{"compound": "Ni4Zn3Sn", "space_group": "I4/mmm", "method": "r2SCAN", "average Bader volume of Ni [Å³]": 12.4, "average Bader volume of Zn [Å³]": 11.5, "average Bader volume of Sn [Å³]": 16.1}